elementary step Ru(cyclo[C(CHCH$_3$)CHCHCHCHCH])(CHD)* → Ru(CHD)* + cyclo[C(CHCH$_3$)CHCHCHCHCH]* over Ru(0001), chd: 1,3-cyclohexadiene
functional: RPBE//rev-vdW-DF2
remark: this method puts whole depositions too far uphill
energy of reaction with all species adsorbed separately: -1.01 eV

the reaction NH* + O* → OH* + N* on Mo(110)
functional: optB88-vdW//rev-vdW-DF2
remark: not checked against measurements
energy of reaction with all species adsorbed separately: 0.92 eV